formula; symmetry; functional; result
MoNi; Pmma; PET-OMAD-S (machine-learned potential); volume 12.7 Å^3/atom
Hf2TiRh9; P-3m1; DFT-PBEsol; lowest zone-centre optic mode frequency (negative when imaginary) 91.36 1/cm